Crystal, Case, Functional, Remark, Interatomic distance between bonded O and H atoms [Å], O-Hf bond length (min) [Å], Longest O–Hf bond length [Å], d(O–Si_ads) [Å]
hydroxylated m-HfO2(001) slab with 7.6 bridge-bonded OH per nm² of surface, "surface O atom (bonded to H and 2 Hf, and to Si of the adsorbate; 0.2 Å above the adsorbate-free surface's top heavy atom) beside the adsorbed product of the step O-H* + Si2Cl6 → O-Si(SiCl3)Cl2* + HCl (SiCl3 = trichlorosilyl), coverage 0.95 per nm²", r2SCAN+rVV10, the product may have lower forms, 0.97, 2.25, 2.35, 1.85